{"formula": "Hf2AlRbS5O", "sg": "Amm2", "xc": "DFT (LDA)", "remark": "doubtful: the cell and its end members may not have kept one structure", "formation energy referenced to the P4/mmm phases of RbAlHf2O6 and RbAlHf2S6 [meV atom⁻¹]": -55.18}